Calculated properties

| formula | symmetry | theory | result |
|---|---|---|---|
| HfFeGe | I4/mmm | DFT-r2SCAN | states at Fermi level with spin-orbit coupling 0.47 per eV per atom |
| Al5MnNi2 | I4/mmm, no. 139 | DFT-r2SCAN | colour CIELAB (L*) 80; colour CIELAB (a*) 1; colour CIELAB (b*) 2; colour CIELAB (C*) 2 |
| Au2N2Sr5 | C2/m, no. 12 | r²SCAN+rVV10 | elastic constant (C11) 61.1 GPa; elastic constant (C12) 32.2 GPa; elastic constant (C13) 16.6 GPa; elastic constant (C22) 43.7 GPa; elastic constant (C23) 29.8 GPa; elastic constant (C33) 48.2 GPa |
| Li2Co(SO4)2 | P21/c | DFT-HSE06 | calculated least direct gap 5.00 eV |